DFT results

* TiPdSi in P-62m: MACE-MPA-0 (machine-learned potential) (remark: without LO-TO splitting) highest optical phonon frequency at Γ 346 1/cm
* Zr2PtPd in Amm2: hybrid DFT (HSE06) volume per atom 18.9 Å^3/atom